Ba$_2$Rh intermetallic (space group No. 136), (101)-oriented surface, 7.7-Å-thick slab by DFT-HSE06 → density of states within about 0.2 eV of the Fermi level 0.737 states/eV per atom
Ti$_4$WRu$_3$ intermetallic (space group No. 123) by SG4 → density of states within about 0.2 eV of the Fermi level 0.532 states/eV per atom
MgHf2Ni2, (100) film, about 7 Å thick (on the ordered crystal's own axes), with Sc for the outermost Hf by OFR2 → density of states within about 0.2 eV of the Fermi level 0.772 states/eV per atom
LaIrSn$_3$ intermetallic (space group No. 107), (100)-oriented surface, 7.1-Å-thick slab by HSE12s → density of states within about 0.2 eV of the Fermi level 0.417 states/eV per atom